First-principles data

a 3-layer stack of H-MoTe2 in AbA BcB AbA stacking, sites lettered from the bottom, anions in capitals, in an applied vertical field D/ε0, positive upward, atoms held fixed
functional: r2SCAN+rVV10
remark: not checked against measurements
calculated band gap at -2 V/nm: 0.852 eV
calculated band gap at -1 V/nm: 1.006 eV
calculated band gap at -0.4 V/nm: 1.066 eV
calculated band gap at 0 V/nm: 1.087 eV
calculated band gap at 0.4 V/nm: 1.066 eV
calculated band gap at 1 V/nm: 1.006 eV

In₂S₃/In₂S₃ bilayer with α-In₂Se₃-type layers, octahedral sides outward and stacking sequence AcBbA BcCaB, anions in capital letters, lowest plane first, electric field D/ε0 applied along the stacking axis, positive bottom to top, atoms not allowed to move
functional: HSE06 on r2SCAN+rVV10 geometries
remark: not checked against measurements
calculated band gap at -2 V/nm: 1.584 eV
calculated band gap at 0 V/nm: 1.845 eV
calculated band gap at 2 V/nm: 1.620 eV